First-principles data

## (001) FeB-type TiSi surface (Pnma, orthorhombic), 10.0 Å film
GGA-PBE results
average DOS within approximately ±0.2 eV of the Fermi level: 0.871 states/eV per atom

## In3P2As (P3m1, trigonal), Zn replacing In (next to 3 As and 1 P), 1 in 12
PBE+D3(BJ) results
remark: doubtful: it includes the strain energy of another functional's geometry
substitution energy: 0.47 eV

## CaAsTe3 (R-3, rhombohedral), freestanding sheet, 1 layer
PBE+D3(BJ) results
CBM depth below vacuum: 4.70 eV

## TaMoS2Se2 (P3m1, trigonal), neutral Se-on-Mo antisite defect, 24-atom cell
LDA results
average DOS within approximately ±0.4 eV of the Fermi level: 0.503 states/eV per atom

## Sc2Pt3Si2 (Pbam, orthorhombic), neutral Pt-on-Si antisite defect, 28-atom cell, from the pure elements
GGA-PBE results
formation enthalpy: 1.87 eV

## Rh, (311) film, about 11 Å thick, with Co for the outermost Rh
r²SCAN results
remark: doubtful
work function: 4.46 eV

## PdNi2 (P-3m1, trigonal), neutral missing Pd atom, 27-atom cell
GGA-PBEsol results
average DOS within approximately ±0.4 eV of the Fermi level: 1.532 states/eV per atom
spin polarization near E_F: -61.65 %
cell spin magnetic moment: 14.99 μ_B
maximum spin magnetic moment on a single atom: 0.784 μ_B

## rock-salt PbSe (Fm-3m), neutral Pb interstitial, 32-atom cell
r2SCAN+rVV10 results
remark: doubtful
cell spin magnetic moment: 0.500 μ_B
maximum spin magnetic moment on a single atom: 0.038 μ_B

## CSiO4 (P321, trigonal)
GGA-PBEsol results
hole effective mass m_h* harmonically averaged over directions: 1.730 m_e

## Sr2AlGaSi2H2 (Pm, monoclinic)
r²SCAN results
atomic volume: 18.9 Å^3/atom

## W2CSi (P-6m2, hexagonal)
r²SCAN results
Debye temperature from elastic constants: 520.3 K

## (100) CsLiTeO4 surface (I-4, tetragonal), 12.1 Å film
GGA-PBE results
CBM depth below vacuum: 3.97 eV

## PtAgCu2 (Pmm2, orthorhombic)
GGA-PBEsol results
average DOS within approximately ±0.2 eV of the Fermi level: 0.359 states/eV per atom
average Fermi velocity: 6.815 10⁵ m/s
isotropic shear modulus μ (Hill approximation): 44.23 GPa
Young's modulus (Voigt–Reuss–Hill average): 122.4 GPa
polycrystalline Poisson's ratio ν (Hill average): 0.384
polycrystalline longitudinal elastic wave velocity v_l: 4.240 km/s

## zinc-blende AlP
r²SCAN results
atomic volume: 20.6 Å^3/atom

## Sb4Se3Te3 (C2/m), (010) surface, 6.2 Å film
GGA-PBEsol results
remark: doubtful: the cell's symmetry or starting geometry may have kept it from a lower structure
surface formation energy: 0.47 J m-2

## TiSnSSe3 (Pm), sheet, 1 layer
r2SCAN+SOC results
average DOS within approximately ±0.2 eV of the Fermi level: 0.194 states/eV per atom